{"formula": "CuHfSi2(102)", "sg": "P4/nmm", "xc": "r2SCAN+rVV10", "surface energy [J/m²]": 2.04}
{"formula": "Ce5Si3(0001)", "sg": "P6_3/mcm", "xc": "r²SCAN", "surface energy [J/m²]": 0.92}